Calculated properties

compound & space group & case & measured & functional & calculated band gap [eV] \\
\hline
BeAl15Hf7VO40 & P1 & - & - & r2SCAN0 & 4.64 \\
monoclinic CaMo2O7 & #4 & - & - & HSE06 & 5.29 \\
cubic NbOsSb & #216 & - & - & HSEsol & 0.87 \\
tetragonal MnGeSb2 & #122 & - & - & HSE06+D3 & 1.10 \\
CoSbS & Pbca & - & band gap = 0.69 eV (thermal gap from high-temperature resistivity, Arrhenius fit of resistivity) & an optimally tuned hybrid with spin-orbit coupling & 0.76 \\
monoclinic RbNaSnGeO5 & #14 & - & - & r2SCANh & 3.73 \\
AcAs & Fm-3m & no spin & - & r²SCAN & 0.35 \\
monoclinic Zr7Sn16TcO47F & #8 & - & - & PBE0 & 3.24 \\
monoclinic Bi2NbO4Cl3 & #11 & - & - & r2SCAN+rVV10 & 1.91 \\
rhombohedral Mg2SnTe2I2 & #166 & - & - & G0W0 with spin-orbit coupling & 1.42 \\
monoclinic Ag(BF4)F2 & #12 & - & - & HSE06 & 1.77 \\
LiAl3ON3H & C2/m & - & - & HSE06 & 5.32 \\
cubic RbMgCl3 & #221 & - & - & evGW0 & 8.23 \\
monoclinic BSe & #12 & - & - & HSE06 & 3.34 \\
orthorhombic ScSnS2Br & #62 & - & - & HSE06 & 1.75 \\
trigonal Mg15Te4Se11 & #156 & - & - & DD-r2SCANH with spin-orbit coupling & 2.62 \\